| crystal | symmetry | case | method | remark | result |
|---|---|---|---|---|---|
| Co2AgCu2In | #187 | - | r2SCAN meta-GGA | - | optical reflectivity at a wavelength of 589 nm 58.40 %; real part of the complex refractive index at 589 nm 1.984; optical extinction coefficient at a wavelength of 589 nm 3.189; real part of the complex refractive index at 193 nm 1.243; optical extinction coefficient at a wavelength of 193 nm 1.896 |
| CsScH2P2O8 | #14 | - | DFT (PBEsol) | - | minimum optical phonon frequency ω_min at the Γ point (imaginary modes negative) 34.00 1/cm; ε∞ (isotropic average) 2.925; orientationally averaged refractive index in the long-wavelength limit 1.710 |
| In3TiSn2O6 | #12 | - | PBEsol+DMFT | - | largest paramagnetic-state d-shell local moment at long times 0.302 μ_B; max. d-shell μ_inst 1.390 μ_B; m*/m_band 1.516 |
| PdNiPtSi2 | #26 | (100) plane strained biaxially by +2.4% | DFT (PBEsol) | - | near-Fermi-level density of states (DOS, window half-width ≈ 0.2 eV) 0.186 states/eV per atom; elastic strain energy 9.571 meV/atom; mean in-plane stress σ∥ (positive = tensile) 4.941 GPa |
| Nb10Ga7 | P-31m | - | r2SCAN+SOC | - | V/N 16.9 Å³ per atom |
| C2H4P4 | #9 | pressure: 1.5 GPa | r2SCAN+D3(BJ) | without LO-TO splitting | highest optical phonon frequency at Γ 3113 1/cm |
| CdSbP | #160 | - | vdW-DF-C09 | - | bulk elastic modulus 54 GPa |
| NaMg2InSe4 | #40 | - | PET-MAD-S 1.6+D3(BJ) (machine-learned potential) | - | S-wave velocity of the polycrystalline material 1.806 km s⁻¹; Debye temperature ΘD from the average sound velocity 200.1 K |